Simulation summary

Formula, Case, Functional, Remark, Cross section at the 1st of 2 maxima in the O K-edge NEXAFS spectrum [Mb], O K-edge XAS peak cross-section (peak 2 of 2) [Mb]
low-density amorphous InGaZnO4 (5.53 g/cm³), "O atom (of a hydroxyl; neighbours In at 2.10 Å (which has 5 O), In at 2.10 Å (6 O); H at 0.990 Å; 0.99 Å from the defect) at interstitial H (charge +1; as a hydroxyl; nearest metals Ga at 2.5 Å, In at 2.7 Å, In at 2.7 Å, In at 2.8 Å and Zn at 3.1 Å), smeared by 1 eV, energy axis anchored to the peak position measured for ZnO", LAK with a full core hole on r²SCAN geometries, not checked against measurements; a learned potential made the glass, 0.66, 1.50